{"formula": "orthorhombic GdCu3Al2", "sg": "Cmmm", "xc": "r2SCAN meta-GGA", "shear modulus [GPa]": 65, "Young's modulus [GPa]": 164}
{"formula": "orthorhombic BaCaTi2O6", "sg": "Pmm2", "xc": "r2SCAN meta-GGA", "shear modulus [GPa]": 67, "Young's modulus [GPa]": 169}
{"formula": "rhombohedral Ca3HgFe12Ti16O48", "sg": "R3", "xc": "r2SCAN+U", "shear modulus [GPa]": 100, "Young's modulus [GPa]": 258}
{"formula": "Cu2CdGeTe2S2", "sg": "C2", "xc": "r2SCAN+rVV10", "shear modulus [GPa]": 25, "Young's modulus [GPa]": 67}
{"formula": "SnGeO3", "sg": "R-3", "xc": "r2SCAN+rVV10", "shear modulus [GPa]": 34, "Young's modulus [GPa]": 83}
{"formula": "Ca3Pd2O7", "sg": "Cmc21", "xc": "r2SCAN meta-GGA", "shear modulus [GPa]": 63, "Young's modulus [GPa]": 165}
{"formula": "hexagonal HfCu2", "sg": "P6/mmm", "xc": "r2SCAN meta-GGA", "shear modulus [GPa]": 56, "Young's modulus [GPa]": 149}
{"formula": "tetragonal Th4Pd15Zn", "sg": "P4/mmm", "xc": "r2SCAN meta-GGA", "shear modulus [GPa]": 55, "Young's modulus [GPa]": 147}
{"formula": "monoclinic TiOF", "sg": "P21/c", "xc": "GGA-PBEsol", "shear modulus [GPa]": 62, "Young's modulus [GPa]": 164}
{"formula": "monoclinic Na2CdSiO4", "sg": "Pc", "xc": "r2SCAN meta-GGA", "shear modulus [GPa]": 27, "Young's modulus [GPa]": 72}
{"formula": "Ti3RuPd4", "sg": "P4/mmm", "xc": "r2SCAN meta-GGA", "shear modulus [GPa]": 62, "Young's modulus [GPa]": 169}
{"formula": "rhombohedral VMoO2", "sg": "R-3m", "xc": "r2SCAN meta-GGA", "shear modulus [GPa]": 80, "Young's modulus [GPa]": 210}